{"formula": "a-LaAlO3", "case": "reaction La-O + H2 → La-H + H-O of one molecule with one La-O bond, one 2.4 Å bond, chosen for its low-lying saddle point, between the attacked La (bonded to 7 O) and the leaving O (bonded to 1 Al and 2 La, at 102° and 125° to the bond)", "xc": "r²SCAN+rVV10", "remark": "this method missed its lab check on reaction energies; a learned potential made the glass; other bonds change too; the search is unsure in glasses with a metal", "ΔE_rxn (vs. free molecule + empty glass, negative = favourable) [eV]": 0.02}
{"formula": "the reaction CH3N(CH3)CH2CH2* → N(CH3)2* + C2H4* on Al-terminated Ni2Al3(10-11)", "xc": "rev-vdW-DF2", "remark": "not checked against measurements", "ΔE of reaction with adsorbates at infinite separation [eV]": -0.80}
{"formula": "CH3C(CH)O* dissociation to CH3CCH* + O* on the CoSi2(110) surface exposing both Co and Si", "xc": "r²SCAN+rVV10//rev-vdW-DF2", "remark": "not checked against measurements", "ΔE of reaction with adsorbates at infinite separation [eV]": -1.17}
{"formula": "HfHNF* dissociation to HfHN* + F* on the HfN(100) surface exposing both Hf and N", "xc": "optB88-vdW//rev-vdW-DF2", "remark": "this method puts whole depositions too far uphill", "ΔE of reaction with adsorbates at infinite separation [eV]": 0.47}
{"formula": "a-Nb2O5", "case": "reaction Nb-O + H2 → Nb-H + H-O of one molecule with one Nb-O bond, minimum encountered when sampling such bonds", "xc": "r²SCAN on r²SCAN+rVV10 geometries", "remark": "the same calculation in r2SCAN+rVV10 missed its lab check on reaction energies; a learned potential made the glass; the search is unsure in glasses with a metal; reducing the cations instead may be far more favourable; the attacked bond doesn't fully break", "ΔE_rxn (vs. free molecule + empty glass, negative = favourable) [eV]": -0.23}
{"formula": "α-cristobalite SiO2(101) surface with 4.9 single silanol groups/nm²", "case": "reaction O-W(NtBu)2(NMe2)* + NH2 → O-W(NtBu)2(NMeCH2)* + NH3 (hydrogen abstraction by a radical; following O-H* + W(NtBu)2(NMe2)2 → O-W(NtBu)2(NMe2)* + HNMe2; the grafted W is bonded to one O of the surface), computational cell spanning 1.63 nm^2", "xc": "HSE06-D3(BJ)//r²SCAN+rVV10", "remark": "not checked against measurements", "net energy change from isolated reactants to isolated products [eV]": -0.82, "relative energy of the adsorbed product state before desorption (separated reactants = 0) [eV]": -0.97, "volatile by-product desorption energy [eV]": 0.15}
{"formula": "Si0.5Ge0.5(100)-(2×1), with one F on each dimer atom", "case": "etch step H(g) → H (on the site's neighbour Si), with the surface's Si-Si parted (the first reaction of H• near the Ge-Si back bond of (*Ge)(*Si)(*SiF)GeF), near the site: one Si that starts bonded to Si at 2.34, Si at 2.37, Si at 2.37 and Ge at 2.40 Å, 1.22 nm² cell", "xc": "rev-vdW-DF2//r²SCAN+rVV10", "remark": "not checked against measurements; one random arrangement of the alloy", "ΔE_rxn from isolated reactants to product [eV]": -1.15}
{"formula": "bare Pt(111) surface", "case": "reaction Et* + H* → C2H6 (ligand's removal by adsorbed hydrogen; following C2H6 → Et* + H*), 1.07 nm² simulation cell", "xc": "RPBE//r²SCAN+rVV10", "remark": "not checked against measurements; its electronic state is in doubt", "ΔE to the non-interacting products (reaction energy) [eV]": -0.37, "reaction energy ΔE before by-product desorption, products adsorbed [eV]": -0.12, "energy of desorption of the gaseous product [eV]": -0.24}
{"formula": "reaction Ru(acac)(CO)2* → Ru(CO)2* + acac* on Al/Ru-terminated RuAl(110)", "case": "acac: acetylacetonate", "xc": "rev-vdW-DF2", "remark": "this method puts whole depositions too far uphill", "ΔE of reaction with adsorbates at infinite separation [eV]": -0.32}
{"formula": "the reaction SiHOC(CH3)(CHC(CH3)(O))* → acac* + SiH* on Rh(100)", "case": "acac: acetylacetonate", "xc": "optB88-vdW//rev-vdW-DF2", "remark": "not checked against measurements", "ΔE of reaction with adsorbates at infinite separation [eV]": -0.34}
{"formula": "the reaction CH3F* → CH3* + F* on Co(0001)", "xc": "optB88-vdW//rev-vdW-DF2", "remark": "not checked against measurements", "ΔE of reaction with adsorbates at infinite separation [eV]": -1.13}
{"formula": "reaction H2* + F* → HF* + H* on Si-terminated ZrSi2(021) (axes c < a < b)", "xc": "r²SCAN+rVV10//rev-vdW-DF2", "remark": "not checked against measurements", "ΔE of reaction with adsorbates at infinite separation [eV]": 0.63}